InNHF (space group P21) was studied in an optimally tuned hybrid (PBE-based), where its tuned fraction of short-range exact exchange equals 25.6 % and its spread of the WF selected for tuning equals 1.70 Å². ordered Y5GaTe0.5S3.5 (space group Pm) was studied in DFT (PBEsol), where its G equals 51 GPa and its elastic modulus equals 127 GPa. Within r2SCAN meta-GGA, lithium niobium oxide (Li5Nb8O16) (space group P-3m1) is found to have a ΔE_f of -2.58 eV per atom. Hf3Zr2Ti2N8 (space group C2/m) was studied in r2SCAN meta-GGA, where its calculated VBM–CBM gap equals 0.00 eV. Within r2SCAN+U, nickel gallium oxide (Ni7Ga2O10) (space group P2_1/m) is found to have a magnetization M of 0.05 μB/atom. nickel palladium antimonide (NiPdSb2) (space group P-3m1) was studied in r2SCAN+rVV10, where its volume equals 18.7 Å³/atom. Within r2SCAN meta-GGA, the Hf-Ag-Sn compound Hf5AgSn3 (space group P6_3/mcm) is found to have a G of 60 GPa and an elastic modulus of 155 GPa. The (0001) surface of YInTe2 (space group R-3m) was studied in r2SCAN meta-GGA, where its ionization potential (IP) equals 3.92 eV. K3InO3 (space group C2/m) was studied in r2SCAN meta-GGA, where its bulk elastic modulus equals 37 GPa. Rb2TiO3 (rubidium metatitanate) (space group P-1) was studied in r2SCAN meta-GGA, where its volume equals 20.2 Å³/atom. Within r2SCAN meta-GGA, the (11-20) facet of SmAlO3 (samarium aluminate) (space group R-3c) is found to have a γ_surf of 1.57 J/m². the Ru-Zn-Ga-Sn compound Ru4ZnGa2Sn (space group P4/mmm) was studied in r2SCAN+rVV10, where its ΔE_f equals -0.17 eV per atom. Within r2SCAN+U, Cr5O12 (space group P213) is found to have a calculated VBM–CBM gap of 1.80 eV. Within r2SCAN meta-GGA, C9 Cs1 Nb18 O6 (space group P-31m) is found to have a volume of 14.8 Å³/atom. The (010) surface of sillimanite (Al2SiO5) (space group Pnma) was studied in r2SCAN meta-GGA, where its ionization potential (IP) equals 8.25 eV. Within rev-vdW-DF2, SrSmGaO4 (space group Pna21) is found to have a ΔE_f of -2.86 eV per atom. Within r2SCAN with spin-orbit coupling, CsLi4AlAs2S (space group Ibam) is found to have a relative weight of the Rashba component in the r2SCAN conduction-band-edge spin texture of 0.00 % and a valley splitting at the valence band maximum (r2SCAN) of 0.000 meV. Ba3 Cl2 O5 Sc2 (space group I4/mmm) was studied in r2SCAN meta-GGA, where its magnetization M equals 0.00 μB/atom. Within r2SCAN meta-GGA, the neutral O vacancy (VO) in InBO3 (indium borate) (space group R32) (O-rich chemical potentials) is found to have a defect formation enthalpy ΔH_f of 4.28 eV. zirconium arsenide (Zr2As) (space group P4/nmm) was studied in r2SCAN+rVV10, where its ρ equals 7.25 g/cc, its cohesive energy (E_coh) equals 6.02 eV per atom and its DOS at the Fermi level equals 0.469 per eV per atom. lithium strontium aluminum nitride (LiSrAl2N3) (space group P6_3/mmc) was studied in HSE06 hybrid DFT, where its calculated VBM–CBM gap equals 1.21 eV. zirconium molybdenum nitride (Zr3MoN4) (space group Pm-3m) was studied in r2SCAN meta-GGA, where its volume equals 11.7 Å³/atom. Within an estimate of Ce³⁺'s light (r2SCAN+U ΔSCF and a learned potential's force constants), Gd2Si2O7 (space group P21/c) is found to have an estimated Stokes shift of the Ce³⁺ emission of 0.30 eV and an estimated PL linewidth of each Ce(III) doublet component at T = 300 K of 228 meV. Within r2SCAN+rVV10, In26 P26 Se1 Tc1 (space group F-43m) is found to have a ΔE_f of -0.31 eV per atom.